According to r2SCAN meta-GGA, NaCuSe [P6_3/mmc] has an optical dielectric constant calculated with r2SCAN of 7.80.
At the r2SCAN+rVV10 level, BaPtTe [P2_13] shows a cell volume per atom of 29.9 Å³/atom.
According to r2SCAN meta-GGA, YbCu2O2 [I41/amd] has a bulk modulus of 102 GPa.
According to r2SCAN+rVV10, KHSiO3 [Cmce] has a calculated bandgap of 5.51 eV.